Computed values

a-Si₃N₄ surface bearing 4.3 NH₂ groups and 4.3 NH groups per nm², reaction N-H* + MoCl5 → N-MoCl4* + HCl at a full inhibitor layer of pivalic acid (bound by tBuCOOH + NH2* → C5H9O2* + NH3; 3.4 per nm²), 1.16 nm² cell, gas at 10 Pa
functional: transition-state theory on optB88-vdW//r2SCAN+rVV10
remark: not checked against measurements; from a constrained structure, not a true saddle; its edge-sharing tetrahedra may be unusually reactive; one patch of a glass that a learned potential made; the slab has a lower form; with estimated vibrations
log10 of the rate constant from the adsorbed state in s⁻¹ at 400 °C: -32.1

amorphous Al₂O₃ with 7.2×10¹⁴ OH/cm², reaction O-H* + MoCp2H2 → O-MoH2(C5H5)* + CpH (MoCp2H2 = bis(cyclopentadienyl)dihydridomolybdenum) at a full inhibitor layer of acetic acid (bound by AcOH + OH* → C2H3O2* + H2O; 5.4 per nm²), 1.11 nm² cell, gas at 10 Pa
functional: transition-state theory on optB88-vdW//r2SCAN+rVV10
remark: not checked against measurements; one patch of a glass that a learned potential made; the reference layer relaxed to a lower form; the slab has a lower form; with estimated vibrations
log10 of the rate constant from the adsorbed state in s⁻¹ at 250 °C: -25.3

SiOCH model surface of methylated a-SiO₂ (2.8 Si-CH₃/nm², 1.4 OH/nm²), reaction Ru(tmm)(CO)3 → Ru(tmm)(CO)2* + CO (Ru(tmm)(CO)3 = tricarbonyl(trimethylenemethane)ruthenium), 1.45 nm² cell, gas at 10 Pa
functional: transition-state theory on rev-vdW-DF2//r2SCAN+rVV10
remark: this method missed its lab check on sticking probabilities; one patch of a glass that a learned potential made; the slab may have a lower form; with estimated vibrations
log10 of the rate constant from the adsorbed state in s⁻¹ at 250 °C: -3.7

amorphous HfO₂ with 6.7×10¹⁴ OH/cm², reaction O-H* + HfCp2Cl2 → O-Hf(C5H5)Cl2* + CpH (HfCp2Cl2 = dichlorobis(cyclopentadienyl)hafnium) at a full inhibitor layer of bis(dimethylamino)dimethylsilane (bound by SiMe2(NMe2)2 + H* → SiC4H12N* + C2H7N; 1.7 per nm²), 1.19 nm² cell, gas at 10 Pa
functional: transition-state theory on HSE06-D3(BJ)//r2SCAN+rVV10
remark: not checked against measurements; from a constrained structure, not a true saddle; one patch of a glass that a learned potential made; with estimated vibrations
log10 of the rate constant from the adsorbed state in s⁻¹ at 250 °C: -13.7

clean (110) surface of tungsten, reaction [C7H5O]* + Hf(NMe2)4 → NMe2* + [C7H5O]Hf(NMe2)3* (Hf(NMe2)4 = tetrakis(dimethylamido)hafnium) at a full inhibitor layer of benzaldehyde (bound by benzaldehyde → C7H5O* + ½ H2; 2.0 per nm²), 1.48 nm² cell, gas at 10 Pa
functional: transition-state theory on optB88-vdW//r2SCAN+rVV10
remark: not checked against measurements; an unconfirmed saddle; with estimated vibrations
log10 of the rate constant from the adsorbed state in s⁻¹ at 250 °C: 3.9

amorphous Ta₂O₅ with 4.7×10¹⁴ OH/cm², reaction O-[C5H13O2Si]* + HfCl4 → O-HfCl3* + [C5H13O2Si]Cl at a full inhibitor layer of trimethoxy(propyl)silane (bound by Si(nPr)(OMe)3 + H* → SiC5H13O2* + CH4O; 1.6 per nm²), less one molecule per cell,, 1.27 nm² cell, gas at 10 Pa
functional: transition-state theory on optB88-vdW//r2SCAN+rVV10
remark: not checked against measurements; one patch of a glass that a learned potential made; the slab has a lower form; with estimated vibrations
log10 of the rate constant from the adsorbed state in s⁻¹ at 250 °C: -11.2

a-Si₂N₂O with NH₂, OH and NH surface densities of 1.7, 3.4 and 3.4 nm⁻², reaction O-H* + AsH3 → O-AsH2* + H2, 1.18 nm² cell, gas at 10 Pa
functional: transition-state theory on HSE06-D3(BJ)//r2SCAN+rVV10
remark: r2SCAN+rVV10 missed its lab check on sticking probabilities; its edge-sharing tetrahedra may be unusually reactive; one patch of a glass that a learned potential made; the slab has a lower form; with estimated vibrations
log10 of the rate constant from the adsorbed state in s⁻¹ at 250 °C: -12.3

OH-covered Cu₂O(100) (5.6 bridging OH per nm²), a model for native Cu oxide, reaction [C4H9S]* + Ru(tmm)(CO)3 → [C4H9S]Ru(tmm)(CO)2* + CO (Ru(tmm)(CO)3 = tricarbonyl(trimethylenemethane)ruthenium) at a full inhibitor layer of butanethiol (bound by BuSH + OH* → C4H9S* + H2O; 5.6 per nm²), less one molecule per cell,, 1.43 nm² cell, gas at 10 Pa
functional: transition-state theory on optB88-vdW//r2SCAN+rVV10
remark: not checked against measurements; from a constrained structure, not a true saddle; with estimated vibrations
log10 of the rate constant from the adsorbed state in s⁻¹ at 250 °C: -30.0

bare Ru(0001), reaction [C4H9S]* + Hf(OtBu)4 → OtBu* + [C4H9S]Hf(OtBu)3 (Hf(OtBu)4 = tetrakis(tert-butoxo)hafnium) at a full inhibitor layer of butanethiol (bound by BuSH → C4H9S* + ½ H2; 5.7 per nm²), 1.57 nm² cell, gas at 10 Pa
functional: transition-state theory on rev-vdW-DF2//r2SCAN+rVV10
remark: not checked against measurements; a surface atom is drawn up, over an unknown barrier; an inhibitor lifts off the surface, over an unknown barrier; from a constrained structure, not a true saddle; with estimated vibrations
log10 of the rate constant from the adsorbed state in s⁻¹ at 250 °C: -68.4